First-principles data

According to PBEsol ΔSCF on r²SCAN geometries, the Cl–N complex (Cl_Se–N_Se) in 2H-tungsten diselenide (2H polytype, at the measured lattice, charge 0, atom: W with 1 N at 2.00 Å, 4 Se at 2.52 to 2.54 Å and 1 Cl at 2.54 Å, 2.0 Å from the defect) (remark: such values missed their lab check, which had only other elements) has a binding-energy shift of the W 4f photoemission peak from its position in the defect-free material of 0.34 eV.